Crystal  Symmetry  Case  Method  Result
Y2ScGa9  P4/mmm  neutral Y vacancy, 48-atom cell  HSE06  density of states within about 0.4 eV of the Fermi energy 0.334 states/eV per atom
SmTlS₂  R3̄m  -  BEEF-vdW  density of states within about 0.4 eV of the Fermi energy 1.446 states/eV per atom; spin polarisation in the vicinity of the Fermi level 87.91 %; largest local magnetic moment (spin contribution) 5.202 μB